DFT results

Compound	Case	Theory	Remark	Ru-H bond length (min) [Å]	d_max(Ru–H) [Å]	Smallest bond length d(Ru–Ru) [Å]	Largest bond length d(Ru–Ru) [Å]
1 ML H(fcc)/Ru(0001)	surface Ru atom (bonded to 2 H and 9 Ru; level with the adsorbate-free surface's top heavy atom) beside intact adsorbed Zr(NMe2)4, at a coverage of 0.99/nm²	r2SCAN+rVV10	partly dissociated, with a bond stretched by over 18%; a bond of the surface opens	1.88	1.89	2.59	2.72